Simulation summary

With HSE12, we obtain for a (001) film of Pd4Au5 (about 12 Å thick ({100} on the underlying cubic axes)) a work function of 5.16 eV.
Calculations on RbYTl2I6 (space group R3) with HSE06 hybrid DFT yield an enthalpy of formation of -1.35 eV per atom.
Calculations on a neutral Te interstitial in In3GaTe4 (space group Pmmm) (32-atom cell) with DFT-LDA yield an electronic density of states near the Fermi level (within about 0.4 eV) of 0.406 states/eV per atom.
Calculations on a neutral Se vacancy (site 2 of 5) in SnPt2SSe5 (space group P3m1) (36-atom cell, from the pure elements) with r2SCAN+rVV10 yield an energy of formation of 2.28 eV.
With DFT-LDA, we obtain for the (0001) face of UPt3 (space group P6_3/mmc) (7.4 Å thin film) a work function of 4.67 eV.
With DFT (PBEsol), we obtain for titanium substituting for yttrium (TiY) in LaYRu2Si2 (space group P4mm) (on 1 of 4 sublattice sites) a substitution energy of 0.98 eV.
With r2SCAN meta-GGA, we obtain for the (110) face of Heusler FeCo2Ga (8.0 Å thin film) (remark: doubtful) a spin polarization around the Fermi energy of -30.07 %.
Calculations on lead substituting for silicon (PbSi) in Sr2RhCoSi2 (space group P-4m2) (12.5% Pb doping) with r2SCAN meta-GGA yield an electronic density of states near the Fermi level (within about 0.4 eV) of 0.526 states/eV per atom.